DFT results

Formula; Space group; Functional; Nearest neighbours (Fe–Rh) [Å]; Nearest neighbours (Rh–Zn) [Å]
FeRh4Zn3; Pmmm; r2SCAN meta-GGA; 2.55; 2.58